Simulation summary

Within RPBE//rev-vdW-DF2, C2H4 on Al/Sc-terminated Al3Sc(111) with 13.8 preadsorbed N atoms/nm² (supercell area of 1.16 nm²) (remark: the same calculation in rev-vdW-DF2 missed its lab check on clean surfaces; the surface itself rearranges; the layer rearranges into a lower form than its reference; the layer is metastable) is found to have an adsorbate binding energy (negative = attractive) of -0.65 eV and an E_ads − E_ads(clean surface), positive if weaker of -0.39 eV.
H2 adsorbed on Al/Ni-terminated NiAl(110) precovered with 8.5 Cl per nm² (0.94 nm² cell) was studied in rev-vdW-DF2 (remark: this method missed its lab check on clean surfaces), where its adsorbate binding energy (negative = attractive) equals -0.05 eV and its E_ads − E_ads(clean surface), positive if weaker equals -0.01 eV.
Within rev-vdW-DF2, CO2 adsorbed on the Al/Ir-terminated IrAl(110) surface (remark: this method missed its lab check) is found to have an adsorbate binding energy (negative = attractive) of -0.51 eV and a formation energy relative to H2O(g), CH4(g) and H2(g) of 1.48 eV.
C2H2 adsorbed on Al-terminated Al3Ti(110) was studied in RPBE//rev-vdW-DF2 (remark: the same calculation in rev-vdW-DF2 missed its lab check), where its adsorbate binding energy (negative = attractive) equals -1.49 eV and its energy of formation from CH4(g) and H2(g) equals 3.05 eV.
Within r2SCAN+rVV10, Si(nPr)Cl3 adsorbed on amorphous Al2O3 with 7.2 OH per nm² (molecularly adsorbed at 0.90 per nm²) (remark: not checked against measurements; one small patch, and a learned potential made the glass; the surface is metastable, as it has a lower form; at best metastable, as a reacted form is lower in r2SCAN+rVV10; a bond of the surface opens) is found to have an electronic adsorption energy ΔE_ads, exothermic negative of -0.96 eV.
Within optB88-vdW//rev-vdW-DF2, cyclo[CH2CH2CH2CH2CH2]/θ-CuAl2(001) (Al-terminated) (remark: the same calculation in rev-vdW-DF2 missed its lab check) is found to have an adsorbate binding energy (negative = attractive) of -0.47 eV and an energy of formation from CH4(g) and H2(g) of 3.00 eV.
β-phase Si3N4(0001) with 6.0 OH and 6.0 NH per square nanometre and AsH3 adsorbed on it (molecularly adsorbed at 0.67 per nm²) was studied in RPBE-D3//r2SCAN+rVV10 (remark: not checked against measurements; the surface is metastable, as it has a lower form), where its electronic adsorption energy ΔE_ads, exothermic negative equals -0.27 eV.
Within rev-vdW-DF2, Hf(NMe2)4 adsorbed on TiN(111), with a full layer of O in the places of the next N (molecularly adsorbed at 0.68 per nm²) (remark: not checked against measurements; an idealized termination; a bond of the surface opens) is found to have an electronic adsorption energy ΔE_ads, exothermic negative of -1.70 eV.